DFT results

compound  case  method  remark  tail tilt angle θ from the surface normal [deg]
bare tetragonal SrTiO3(001), TiO2-ended  ordered monolayer of the alcohol C18H38O (R-OH → RO* + H*, R = octadecyl, H* on a surface anion), Γ = 3.3 molecules nm⁻², 1/cell  rev-vdW-DF2  this kind of calculation missed its lab check; such tilts were far too large  54
pristine Ta(110)  ordered monolayer of the carboxylic acid C13H23F3O2 (R-COOH → RCOO* + ½ H2, R = 12,12,12-trifluorododecyl), Γ = 4.35 molecules nm⁻², 1/cell  rev-vdW-DF2  this kind of calculation missed its lab check; such tilts were far too large; a carboxylate has bent over, and binds through its carbon too  37